Relaxed structures from a DFT study of Mn on Ga's site at the perfect screw dislocation in GaAs (F-43m)

They can include metastable forms and reference structures, such as a clean host or a free molecule. Learned potentials proposed many of the starting structures, and made any amorphous part.

The defect in the dipole's cell (As288Ga287Mn, charge -2, net moment 6 μB), relaxed in r2SCAN:
576
Lattice="21.2493 -19.6576 2.0034 20.655 19.6576 -2.0062 0 0 16.0337" pbc="T T T"
Ga 30.111 10.24 -0.958
As 13.843 9.345 -0.755
Ga 13.837 6.891 -0.686
As 27.78 9.467 -0.748
As 25.471 6.18 -0.562
Ga 16.156 10.18 -0.602
Ga 23.127 10.261 -0.564
As 16.154 12.633 -0.565
Ga 25.432 13.561 -0.584
As 18.512 6.121 -0.511
Ga 20.822 6.963 -0.49
As 20.812 9.419 -0.53
As 23.116 12.717 -0.502
Ga 18.461 13.477 -0.471
Ga 18.539 3.667 -0.369
As 18.435 15.929 -0.324
Ga 20.733 16.783 -0.288
Ga 40.71 0.394 0.03
As 20.649 19.232 -0.023
Ga 5.751 0.48 0.112
Ga 30.002 0.52 0.228
As 25.697 -3.658 0.377
Ga 14.125 -2.955 0.382
As 5.683 2.926 0.387
Ga 28.013 -2.812 0.451
Ga 35.943 3.63 0.481
Ga 7.992 3.734 0.622
As 11.855 -3.872 0.717
As 33.652 2.786 0.727
As 7.999 6.192 0.728
As 30.407 -6.935 0.824
Ga 11.815 -6.288 0.787
Ga 31.293 6.964 0.925
As 10.336 9.41 0.971
As 31.292 9.422 0.998
As 9.462 -6.962 1.135
Ga 10.328 6.949 1.051
Ga 32.714 -6.111 1.179
As 28.945 6.253 1.224
Ga 12.666 10.188 1.197
As 32.703 -3.624 1.254
As 12.728 2.785 1.317
Ga 28.958 3.828 1.297
Ga 26.621 10.285 1.299
As 15.018 6.091 1.364
Ga 24.308 6.999 1.45
As 17.327 9.377 1.42
As 24.301 9.455 1.424
As 26.62 12.746 1.372
Ga 14.983 13.46 1.424
Ga 7.045 -2.764 1.534
Ga 15.031 3.631 1.509
As 21.995 6.156 1.522
Ga 17.333 6.921 1.469
Ga 19.639 10.217 1.475
As 19.628 12.671 1.526
Ga 21.937 13.515 1.527
As 4.741 -3.637 1.593
Ga 35.036 -2.857 1.582
As 26.665 2.907 1.579
As 10.703 -0.561 1.658
As 19.715 2.85 1.671
Ga 22.017 3.699 1.66
As 21.902 15.967 1.685
As 34.901 -0.42 1.907
Ga 12.945 0.365 1.896
Ga 26.611 0.438 1.9
As 17.52 -0.455 2.002
As 24.342 -0.395 1.98
Ga 2.267 0.437 2.013
Ga 19.806 0.402 1.954
Ga 37.21 0.366 2.037
As 6.931 -0.327 2.075
As 19.999 -16.811 2.305
Ga 22.301 -15.958 2.313
As 22.2 -3.691 2.284
Ga 17.575 -2.905 2.27
Ga 24.5 -2.835 2.317
As 22.282 -13.501 2.45
As 19.926 -6.987 2.444
Ga 22.234 -6.143 2.443
As 15.278 -3.756 2.4
As 37.17 2.817 2.41
Ga 4.53 3.729 2.409
Ga 17.629 -12.736 2.504
Ga 24.593 -12.662 2.519
As 24.593 -10.203 2.546
Ga 19.937 -9.442 2.496
Ga 15.285 -6.207 2.54
As 15.318 -13.565 2.616
As 17.625 -10.279 2.553
As 26.911 -6.899 2.597
As 29.271 -3.619 2.593
Ga 10.622 -2.898 2.642
Ga 26.906 -9.354 2.673
As 9.173 3.044 2.698
Ga 12.97 -9.473 2.771
As 12.975 -7.027 2.782
Ga 29.244 -6.087 2.77
Ga 32.49 3.697 2.77
Ga 30.06 0.604 2.853
As 32.471 6.149 2.879
Ga 9.042 0.637 3
As 11.522 6.117 3.121
Ga 30.114 10.266 3.055
As 33.919 -7.018 3.18
Ga 8.294 -6.085 3.203
As 30.144 3.011 3.248
Ga 11.529 3.65 3.216
Ga 31.578 -2.895 3.329
Ga 13.841 6.924 3.324
Ga 27.787 7.015 3.281
As 13.833 9.385 3.254
As 27.787 9.472 3.278
As 8.316 -3.615 3.377
As 25.471 6.19 3.45
Ga 16.155 10.192 3.405
Ga 23.126 10.254 3.444
As 16.148 12.646 3.44
Ga 25.432 13.553 3.418
As 18.508 6.112 3.496
Ga 20.819 6.957 3.516
As 20.812 9.412 3.477
As 23.118 12.709 3.504
Ga 18.459 13.484 3.538
As 36.221 -3.747 3.556
As 16.225 2.812 3.572
Ga 18.532 3.656 3.639
Ga 25.49 3.734 3.565
Ga 38.52 -2.902 3.701
Ga 3.547 -2.833 3.658
As 23.185 2.89 3.685
As 18.431 15.938 3.689
Ga 20.733 16.79 3.726
As 27.933 -0.323 3.868
Ga 16.289 0.371 3.941
As 13.985 -0.485 4.011
As 38.469 -0.452 3.965
As 3.383 -0.394 3.993
As 20.955 -0.422 3.993
Ga 23.232 0.44 3.963
Ga 40.753 0.4 4.019
As 20.649 19.238 4.006
Ga 5.653 0.435 4.078
Ga 33.939 0.366 4.055
As 23.475 -16.771 4.294
Ga 18.819 -16 4.344
As 18.738 -3.724 4.293
Ga 21.036 -2.871 4.258
As 31.688 -0.557 4.292
Ga 18.762 -6.177 4.442
As 25.696 -3.634 4.383
Ga 14.082 -2.927 4.381
Ga 27.999 -2.759 4.429
As 5.712 2.906 4.392
As 18.804 -13.541 4.485
As 25.76 -13.473 4.529
Ga 21.114 -12.699 4.465
As 21.108 -10.24 4.502
Ga 23.422 -9.399 4.535
As 16.455 -7.016 4.535
As 23.414 -6.94 4.472
Ga 35.98 3.632 4.475
Ga 16.46 -9.468 4.574
Ga 25.729 -6.094 4.558
Ga 14.146 -12.744 4.664
Ga 28.071 -12.642 4.7
As 14.147 -10.293 4.731
As 28.074 -10.191 4.702
As 11.755 -3.664 4.697
As 33.675 2.789 4.665
Ga 8.005 3.832 4.677
As 30.414 -6.962 4.839
Ga 11.769 -6.137 4.78
As 7.987 6.257 4.751
Ga 30.404 -9.417 4.926
Ga 31.281 6.969 4.935
As 10.34 9.412 4.983
As 31.285 9.426 5.009
Ga 10.335 6.952 5.062
As 9.456 -6.929 5.152
Ga 32.767 -6.287 5.184
As 28.964 6.166 5.243
Ga 12.666 10.184 5.242
As 32.809 -3.873 5.256
As 12.725 2.741 5.333
Ga 28.966 3.695 5.339
Ga 26.61 10.3 5.307
As 15.015 6.077 5.366
As 17.328 9.372 5.421
As 24.297 9.453 5.435
As 26.61 12.753 5.386
Ga 14.985 13.445 5.445
Ga 7.066 -2.801 5.52
Ga 9.065 0.52 5.543
Ga 15.022 3.612 5.518
As 21.988 6.157 5.531
Ga 17.329 6.915 5.475
Ga 24.3 6.995 5.461
Ga 19.641 10.216 5.48
As 19.635 12.672 5.529
Ga 21.947 13.519 5.532
As 4.752 -3.653 5.594
Ga 35.081 -2.949 5.58
As 26.645 2.926 5.584
As 19.708 2.85 5.68
Ga 22.011 3.703 5.666
As 21.922 15.974 5.688
Ga 26.745 0.483 5.845
Ga 19.769 0.4 5.943
As 17.488 -0.457 5.97
As 35.141 -0.502 5.955
As 6.852 -0.382 6.015
As 24.437 -0.377 5.976
Ga 12.824 0.306 6.016
Ga 37.383 0.373 6.031
Ga 2.289 0.434 6.062
As 20.009 -16.808 6.309
Ga 22.309 -15.963 6.321
As 22.21 -3.681 6.298
Ga 17.554 -2.905 6.267
Ga 24.513 -2.82 6.331
As 15.256 -3.752 6.389
As 37.194 2.81 6.407
Ga 4.539 3.721 6.392
As 22.289 -13.506 6.458
Ga 17.63 -12.733 6.514
Ga 24.6 -12.665 6.53
Ga 19.938 -9.437 6.507
As 19.929 -6.98 6.456
Ga 15.275 -6.202 6.539
Ga 22.24 -6.137 6.454
As 15.317 -13.564 6.629
As 17.625 -10.275 6.565
As 24.591 -10.209 6.555
As 26.901 -6.925 6.602
As 29.225 -3.65 6.571
As 9.167 2.834 6.629
Ga 26.908 -9.383 6.68
As 12.957 -7.008 6.739
Ga 12.96 -9.461 6.752
Ga 29.223 -6.106 6.77
Ga 10.63 -2.926 6.829
Ga 32.443 3.64 6.795
As 31.646 -0.583 6.89
As 10.72 -0.513 6.933
As 32.459 6.11 6.869
Ga 31.566 -3.009 7.141
As 11.506 6.084 7.125
Ga 30.107 10.257 7.065
Ga 8.279 -6.075 7.228
Ga 11.471 3.611 7.183
As 33.916 -7.022 7.254
As 30.124 2.878 7.33
Ga 13.834 6.881 7.329
Ga 27.777 7.023 7.254
As 13.842 9.336 7.261
As 27.779 9.472 7.271
As 8.293 -3.619 7.419
Ga 16.157 10.169 7.412
As 16.159 12.621 7.446
Ga 25.436 13.566 7.435
As 18.508 6.119 7.506
As 25.469 6.182 7.456
Ga 20.819 6.962 7.528
As 20.812 9.418 7.488
Ga 23.127 10.262 7.453
As 23.119 12.719 7.516
Ga 18.465 13.472 7.543
As 36.219 -3.763 7.595
As 16.229 2.81 7.587
Ga 18.527 3.664 7.649
Ga 25.486 3.726 7.599
Ga 38.517 -2.91 7.721
Ga 3.573 -2.826 7.663
As 23.177 2.889 7.69
As 18.445 15.925 7.692
Ga 20.743 16.781 7.725
As 27.78 -0.39 7.946
Ga 33.8 0.324 7.865
Ga 23.227 0.437 7.932
As 14.128 -0.494 8.021
As 38.456 -0.464 8.028
As 3.511 -0.381 8.01
As 20.932 -0.419 7.983
Ga 16.378 0.367 7.963
As 20.672 19.23 7.991
Ga 40.736 0.397 8.051
Ga 5.827 0.474 8.141
As 23.479 -16.771 8.307
As 18.719 -3.719 8.296
Ga 21.02 -2.868 8.26
Ga 29.988 0.561 8.299
Ga 18.836 -15.994 8.351
Ga 18.749 -6.174 8.448
As 25.697 -3.656 8.393
Ga 14.098 -2.936 8.4
As 5.697 2.916 8.405
As 18.808 -13.539 8.492
As 25.768 -13.478 8.542
Ga 21.118 -12.7 8.47
As 21.108 -10.244 8.509
Ga 23.421 -9.404 8.544
As 16.438 -7.012 8.542
As 23.411 -6.949 8.481
Ga 28.013 -2.811 8.472
Ga 35.976 3.601 8.468
Ga 16.446 -9.469 8.581
Ga 25.724 -6.109 8.565
As 33.667 2.731 8.643
Ga 8.023 3.666 8.627
Ga 14.13 -12.744 8.67
Ga 28.077 -12.64 8.744
As 14.125 -10.28 8.734
As 28.077 -10.187 8.728
As 11.824 -3.827 8.748
As 8.014 6.142 8.747
As 30.404 -6.949 8.843
Ga 11.808 -6.242 8.802
Ga 30.41 -9.413 8.938
Ga 31.292 6.955 8.94
As 10.335 9.393 8.989
As 31.292 9.416 9.014
Ga 10.331 6.93 9.066
As 9.461 -6.947 9.157
Ga 32.714 -6.148 9.201
As 28.942 6.256 9.239
Ga 12.665 10.171 9.215
As 32.7 -3.668 9.285
As 12.707 2.756 9.332
Ga 28.958 3.833 9.31
Ga 26.615 10.279 9.318
As 15.01 6.079 9.382
As 17.322 9.372 9.438
As 24.296 9.451 9.442
As 26.614 12.738 9.393
Ga 14.985 13.435 9.432
Ga 15.006 3.615 9.523
As 21.99 6.152 9.54
Ga 17.324 6.914 9.486
Ga 24.303 6.995 9.468
Ga 19.635 10.214 9.492
As 19.625 12.668 9.545
Ga 21.935 13.513 9.544
As 4.758 -3.633 9.616
Ga 35.035 -2.93 9.589
Ga 7.066 -2.748 9.568
As 26.666 2.905 9.593
As 19.705 2.848 9.689
Ga 22.009 3.696 9.678
As 21.901 15.965 9.704
As 10.65 -0.614 9.831
As 34.885 -0.49 9.918
Ga 12.872 0.321 9.933
Ga 26.607 0.434 9.903
As 17.491 -0.455 10.026
As 24.337 -0.397 9.989
Ga 2.295 0.432 10.023
Ga 19.783 0.399 9.975
Ga 37.211 0.363 10.029
As 6.99 -0.316 10.141
As 20.008 -16.81 10.322
Ga 22.312 -15.959 10.332
As 22.194 -3.693 10.297
Ga 17.561 -2.904 10.289
Ga 24.495 -2.837 10.331
As 15.261 -3.748 10.417
As 37.161 2.806 10.425
Ga 4.54 3.722 10.428
As 22.284 -13.504 10.467
Ga 17.621 -12.748 10.519
Ga 24.597 -12.668 10.536
Ga 19.93 -9.447 10.512
As 19.92 -6.99 10.458
Ga 22.229 -6.146 10.458
As 15.306 -13.588 10.623
As 17.617 -10.288 10.566
As 24.592 -10.209 10.562
As 26.907 -6.91 10.614
Ga 15.276 -6.2 10.56
As 29.26 -3.635 10.607
Ga 26.906 -9.365 10.691
Ga 10.625 -2.876 10.748
Ga 12.965 -9.467 10.787
As 12.964 -7.018 10.796
Ga 29.238 -6.101 10.788
As 9.176 2.994 10.752
Ga 32.484 3.624 10.797
Ga 30.025 0.603 10.883
As 32.477 6.096 10.873
As 11.522 6.106 11.143
Ga 30.113 10.249 11.071
As 33.918 -7.038 11.203
Ga 8.284 -6.09 11.227
Ga 9.117 0.599 11.216
Ga 11.519 3.636 11.229
Ga 31.563 -2.926 11.345
As 30.128 3.004 11.269
Ga 13.838 6.917 11.342
Ga 27.784 7.009 11.299
As 13.83 9.379 11.275
As 27.783 9.464 11.295
As 8.312 -3.632 11.416
Ga 16.151 10.19 11.424
Ga 25.424 13.548 11.434
As 18.501 6.107 11.514
As 25.468 6.185 11.466
Ga 20.813 6.953 11.534
As 20.807 9.409 11.495
Ga 23.121 10.25 11.462
As 16.142 12.645 11.462
As 23.111 12.705 11.522
As 36.229 -3.779 11.562
As 16.21 2.802 11.59
Ga 25.492 3.729 11.581
Ga 18.452 13.484 11.554
Ga 38.521 -2.909 11.71
Ga 3.548 -2.834 11.673
As 23.185 2.886 11.7
Ga 18.519 3.65 11.658
As 18.421 15.937 11.706
Ga 20.722 16.789 11.739
As 27.912 -0.337 11.881
As 38.456 -0.459 11.968
As 3.386 -0.395 12.018
As 20.955 -0.426 12.003
Ga 16.262 0.361 11.98
Ga 23.232 0.436 11.975
Ga 40.743 0.395 12.018
As 20.624 19.237 12.016
As 13.946 -0.49 12.07
Ga 33.911 0.331 12.088
Ga 5.657 0.432 12.099
As 23.482 -16.776 12.313
As 18.736 -3.729 12.306
Ga 21.034 -2.875 12.273
As 31.652 -0.585 12.262
Ga 18.818 -16.009 12.358
As 25.689 -3.641 12.395
Ga 14.082 -2.928 12.415
Ga 27.994 -2.775 12.45
As 5.711 2.904 12.42
As 18.796 -13.55 12.501
As 25.762 -13.48 12.546
Ga 21.109 -12.704 12.479
As 21.102 -10.246 12.517
Ga 23.417 -9.404 12.549
As 16.451 -7.024 12.548
As 23.409 -6.946 12.486
Ga 18.759 -6.182 12.457
Ga 35.972 3.615 12.504
Ga 16.455 -9.479 12.589
Ga 25.723 -6.1 12.571
Ga 14.144 -12.766 12.676
Ga 28.078 -12.662 12.709
As 14.143 -10.311 12.74
As 28.075 -10.208 12.715
As 33.673 2.757 12.704
Ga 8 3.835 12.697
Ga 11.769 -6.167 12.818
As 11.765 -3.703 12.755
As 7.985 6.259 12.773
Ga 30.401 -9.426 12.94
As 30.407 -6.974 12.856
Ga 31.287 6.94 12.942
As 10.338 9.414 13.001
As 31.289 9.401 13.016
Ga 10.334 6.955 13.076
As 9.451 -6.949 13.168
Ga 32.759 -6.294 13.199
As 32.805 -3.886 13.269
As 28.964 6.16 13.26
Ga 12.664 10.191 13.26
Ga 26.606 10.29 13.323
As 12.71 2.731 13.371
Ga 28.967 3.692 13.373
As 15.009 6.07 13.386
As 17.322 9.372 13.441
As 26.601 12.741 13.401
Ga 7.055 -2.816 13.533
Ga 15.018 3.602 13.54
As 21.987 6.154 13.547
Ga 17.324 6.912 13.494
Ga 24.3 6.99 13.478
As 24.294 9.447 13.451
Ga 19.636 10.215 13.498
As 19.627 12.671 13.547
Ga 14.979 13.458 13.467
Ga 21.939 13.518 13.549
As 4.739 -3.658 13.616
Ga 35.089 -2.966 13.571
As 26.647 2.921 13.602
As 19.71 2.848 13.694
Ga 22.013 3.7 13.681
As 21.906 15.972 13.705
Ga 9.003 0.579 13.759
Ga 26.744 0.478 13.866
As 35.108 -0.568 13.961
As 17.504 -0.465 13.983
As 24.438 -0.382 13.991
Ga 37.329 0.341 14.031
Ga 19.782 0.398 13.958
As 6.804 -0.397 14.069
Ga 12.842 0.316 14.121
Ga 2.261 0.435 14.069
As 19.996 -16.815 14.328
Ga 22.3 -15.967 14.334
As 22.21 -3.685 14.312
Ga 17.566 -2.912 14.286
Ga 24.513 -2.826 14.347
As 15.271 -3.766 14.406
As 37.164 2.789 14.444
Ga 4.528 3.729 14.408
As 22.282 -13.51 14.472
Ga 17.623 -12.744 14.532
Ga 24.594 -12.669 14.542
Ga 19.934 -9.443 14.523
As 19.928 -6.986 14.471
Ga 22.239 -6.141 14.469
As 15.311 -13.579 14.646
As 17.622 -10.284 14.579
As 24.584 -10.214 14.568
As 26.891 -6.935 14.614
Ga 15.281 -6.217 14.557
As 29.21 -3.669 14.583
Ga 26.902 -9.389 14.688
As 9.157 2.894 14.693
Ga 12.965 -9.489 14.769
As 12.968 -7.04 14.76
Ga 29.21 -6.117 14.784
As 31.632 -0.592 14.801
Ga 10.615 -3.011 14.866
Ga 32.451 3.636 14.877
As 32.459 6.109 14.887
Ga 31.541 -2.987 15.13
As 10.69 -0.582 15.102
As 11.506 6.102 15.146
Ga 8.271 -6.104 15.239
Ga 11.478 3.636 15.216
As 33.912 -7.015 15.273
Ga 27.78 7.019 15.273
As 8.272 -3.649 15.433
As 30.123 2.869 15.358
As 36.204 -3.752 15.619
As 16.24 2.814 15.605
Ga 25.489 3.724 15.616
Ga 38.502 -2.905 15.739
Ga 3.554 -2.827 15.677
As 23.181 2.887 15.706
Mn 33.736 0.394 15.864
As 38.431 -0.46 16.041
As 3.455 -0.382 16.027
As 20.946 -0.421 15.997
As 27.769 -0.391 15.975
Ga 16.422 0.376 15.976
Ga 23.239 0.436 15.95
As 14.18 -0.507 16.05
As 23.469 -16.769 16.323
As 18.731 -3.724 16.313
Ga 21.03 -2.87 16.278
Ga 18.807 -16.008 16.373
As 18.802 -13.549 16.51
Ga 21.111 -12.706 16.485
As 21.106 -10.248 16.526
As 23.409 -6.951 16.498
Ga 18.756 -6.179 16.465
As 25.761 -13.47 16.556
Ga 16.45 -9.475 16.599
Ga 23.418 -9.406 16.559
As 16.447 -7.02 16.558
Ga 25.723 -6.111 16.58
Ga 14.132 -12.752 16.693
As 28.075 -10.169 16.739
Ga 28.066 -12.617 16.752
As 14.13 -10.291 16.753
Ga 30.412 -9.399 16.953
